Calculated properties

With RPBE//rev-vdW-DF2, we obtain for CH2CH* + O* → C2H2* + OH* on Rh(211) an activation barrier from the separately adsorbed reactants of 1.55 eV.
Calculations on the elementary step MoI4(ads) + Si(ads) → MoI3(ads) + SiI(ads) on the Si-terminated (110) surface of Mo5Si3 with optB88-vdW//rev-vdW-DF2 (remark: the same calculation in rev-vdW-DF2 missed its lab check) yield an activation barrier from the separately adsorbed reactants of 0.44 eV.
Calculations on MoF2* + H* → MoF* + HF* on Mo(110) with RPBE//rev-vdW-DF2 (remark: a lower path, on which other bonds change too, may exist) yield an activation barrier from the separately adsorbed reactants of 1.96 eV.
With optB88-vdW//rev-vdW-DF2, we obtain for CH3NC(CH3)NCH* + O* → CH3NC(CH3)NC* + OH* on Ir(111) (remark: the same calculation in rev-vdW-DF2 missed its lab check) an activation barrier from the separately adsorbed reactants of 1.48 eV.
Calculations on the reaction Ru(acac)2(CO)2* + H* → Ru(acac)(CO)2* + Hacac* on Ru(10-15) (Hacac: acetylacetone (enol), acac: acetylacetonate) with rev-vdW-DF2 (remark: this method missed its lab check; a lower path, on which other bonds change too, may exist; only an estimate, as no saddle converged) yield an activation barrier from the separately adsorbed reactants of 0.50 eV.
Calculations on CH2CC* + O* → CHCC* + OH* on Ni(111) with r²SCAN+rVV10//rev-vdW-DF2 (remark: the same calculation in rev-vdW-DF2 missed its lab check) yield an activation barrier from the separately adsorbed reactants of 1.28 eV.
Calculations on NH* + O* → OH* + N* on the silicon-terminated (112) surface of tetragonal MoSi2 with RPBE//rev-vdW-DF2 yield an activation barrier from the separately adsorbed reactants of 0.55 eV.
Calculations on CH3CH(CH2)NC(CH3)NCH(CH3)CH3* + O* → CH3CH(CH)NC(CH3)NCH(CH3)CH3* + OH* on Co(0001) with optB88-vdW//rev-vdW-DF2 (remark: the same calculation in rev-vdW-DF2 missed its lab check) yield an activation barrier from the separately adsorbed reactants of 1.25 eV.
With RPBE//rev-vdW-DF2, we obtain for the reaction Ta(CH3)3Cl2* + AlI2* → Ta(CH3)3Cl* + AlClI2* on Al-terminated Al3Ta(110) (remark: an adsorbed state has a lower form, perhaps behind a barrier; only an estimate, as no saddle converged) an activation barrier from the separately adsorbed reactants of 0.54 eV.
With optB88-vdW//rev-vdW-DF2, we obtain for the reaction MoO2(NH2)Cl2* + H* → MoO2(NH2)Cl* + HCl* on Mo/N-terminated β-Mo2N(001) (remark: the same calculation in rev-vdW-DF2 missed its lab check; close to its periodic image, so may depend on the cell's size; only an estimate, as no saddle converged) an activation barrier from the separately adsorbed reactants of 1.68 eV.
With r²SCAN+rVV10//rev-vdW-DF2, we obtain for the reaction TiI4* + Si* → TiI3* + SiI* on Si-terminated C54-TiSi2(111) (remark: the same calculation in rev-vdW-DF2 missed its lab check; the surface itself rearranges) an activation barrier from the separately adsorbed reactants of 0.19 eV.
Calculations on the reaction Al(C2H5)3* + ScCl3* → Al(C2H5)3Cl* + ScCl2* on Al/Sc-terminated Al3Sc(111) with optB88-vdW//rev-vdW-DF2 (remark: the same calculation in rev-vdW-DF2 missed its lab check; the saddle is only one stage's, and another may be higher; DFT didn't follow the whole path) yield an activation barrier from the separately adsorbed reactants of 1.41 eV.
Calculations on WHCl5* + H* → WCl5* + H2* on W(110) with RPBE//rev-vdW-DF2 (remark: a pose with a barely broken bond is lower; only an estimate, as no saddle converged) yield an activation barrier from the separately adsorbed reactants of 1.67 eV.
With r²SCAN+rVV10//rev-vdW-DF2, we obtain for Al-to-Ir ligand transfer on Al/Ir-terminated IrAl(110) (Al(CH3CH(CH2)CH3)3Cl* + Ir(CO)3* → Al(CH3CH(CH2)CH3)2Cl* + Ir(CH3CH(CH2)CH3)(CO)3*) (remark: the same calculation in rev-vdW-DF2 missed its lab check; a bond is so stretched that an adsorbate may be little more than its pieces; the barrier may be far too high, as the path may not begin at the reactant's lowest pose; the path may not begin at the reactant's pose) an activation barrier from the separately adsorbed reactants of 1.58 eV.
With RPBE//rev-vdW-DF2, we obtain for the reaction TiCpCl3* + AlH2* → TiCpCl2* + AlH2Cl* on Al-terminated Al3Ti(110) (remark: only an estimate, as no saddle converged) an activation barrier from the separately adsorbed reactants of 0.69 eV.